compound, system, theory, remark, result
"α-quartz SiO₂(0001), fully dehydroxylated, Si–O–Si bridged", "etch step (*O)3SiF + HF(g) + H2O(g) → (*O)2SiF2 + *OH + H2O(g) (HF breaking the Si-O back bond, with H2O as the proton's relay; once the site has reacted with 1 HF), simulation box with 1.44 nm² in-plane area", rev-vdW-DF2//r²SCAN+rVV10, not checked against measurements; a better way to the gas may need less, desorption energy of the gaseous product 0.48 eV
"substitutional carbon defect (C_Si) near the SiO₂-on-SiC interface (4H polytype, (112̄0) plane)", "interface 1, depth 2.3 Å on the 4H-SiC side", TASK, one site in one model; shallow levels aren't counted, stable charge across the gap of 4H-SiC 0.00 e